Calculated properties

DFT (r2SCAN) run on MgNaSb in F-43m, #216 finished: mass per unit volume = 3.52 g/cm^3, decomposition energy (negative if stable) = 195 meV per atom, atomization energy per atom = 2.24 eV/atom
r2SCAN+rVV10 run on PbSe2Tl2 in P-3m1, #164 finished: mass per unit volume = 8.29 g/cm^3, decomposition energy (negative if stable) = 11 meV per atom, atomization energy per atom = 3.16 eV/atom